We ran PBEsol on Cd7S5Se2 (R3m) (-1% uniaxial strain along [1-100]) and found that its hole mass (harmonic mean over directions) is 0.276 m_e, its energy relative to the unstrained cell is 0.458 meV/atom and its uniaxial stress, positive in tension is -0.474 GPa.